DFT results

LDA gives NiSn₈Zn in C222 (+1.5% isotropic strain within the (100) plane) an electronic DOS in a window of about ±0.2 eV centered on the Fermi energy of 0.486 states/eV per atom. LDA gives CoPtGeSi in P4mm an electronic DOS in a window of about ±0.2 eV centered on the Fermi energy of 0.637 states/eV per atom and an average vF of 3.011 10⁵ m/s. r2SCAN predicts that MoN₂W in P3̄m1 ((0001) plane strained biaxially by +3%, remaining dimensions unchanged) has an electronic DOS in a window of about ±0.2 eV centered on the Fermi energy of 0.460 states/eV per atom and an average vF of 6.952 10⁵ m/s. r2SCAN gives zinc-blende tantalum carbide ([001], [110] shear strain component = +6.75%) an electronic DOS in a window of about ±0.2 eV centered on the Fermi energy of 0.331 states/eV per atom, an average vF of 7.366 10⁵ m/s, an E(ε) − E(0) of 18.99 meV/atom and a τ of 6.470 GPa.